{"compound": "reactant complex of the gas-phase ligand exchange ScCp2Cl + AlH3 → ScHCpCl + AlH2Cp", "system": "singlet", "method": "PW6B95-D3(BJ)//ωB97X-D3(BJ)", "remark": "not checked against measurements", "H_rel (298 K, separated reactants as zero) [kJ mol⁻¹]": -164.1}
{"compound": "Si(111) with a full monolayer of OH groups in on-top sites", "system": "band of the antisymmetric C-H stretch of CH3 bonded to Si (6 modes per cell) at the reacting site after the step O-H* + SiMe3(NMe2) → O-SiMe3* + HNMe2, 1.2 nm² cell", "method": "r2SCAN+rVV10", "remark": "an idealized termination; the product may have lower forms", "harmonic wave number of the lowest-energy mode in the band [cm⁻¹]": 3076, "harmonic frequency ω of the band's highest-frequency mode [cm⁻¹]": 3118, "harmonic frequency (E ⊥ surface) [cm⁻¹]": 3092, "harmonic IR band position for light polarized parallel to the surface [cm⁻¹]": 3100}
{"compound": "Al3 Ru2", "space_group": "No. 139", "system": "vacancy-mediated migration of zinc, on Ru's site, paired with a vacancy of Ru", "method": "optB86b-vdW on r2SCAN geometries", "remark": "not checked against measurements; an upper bound; activation energies built on it missed their lab check", "barrier to migration parallel to the (001) plane [eV]": 3.18, "upper bound on the 3D migration barrier [eV]": 6.18, "highest saddle-point energy for solute jumps, relative to the most stable solute–vacancy pair [eV]": 2.08}
{"compound": "dissociation of adsorbed SiH3CH3 into adsorbed CH3 and SiH3 on the Ni/Si-terminated NiSi(111) surface bearing 1.7 CH2CHCH2 per nm²", "system": "1.16 nm² cell", "method": "harmonic transition-state theory on RPBE//rev-vdW-DF2", "log10 of the site-normalized backward rate constant in s⁻¹ at unit coverages, 300 °C": -9.8, "log10 of the reactive sticking coefficient at 300 °C, neglecting site blocking by the layer": -17.9}